Simulation summary

compound & space group & theory & calculated band gap [eV] & observed \\
\hline
La2O3 & R-3c & HSE06 hybrid DFT & 5.16 & La2O3 (P-3m1): band gap = 6.0 eV (approximate) \\
CaAgSF & Pcca & HSE06 hybrid DFT & 3.27 & - \\
tetragonal Cu4 V3 & I4/mmm, No. 139 & HSE06 hybrid DFT & 0.00 & - \\
monoclinic As4 Si2 Sr3 & C2/c, No. 15 & r2SCAN+rVV10 & 1.18 & - \\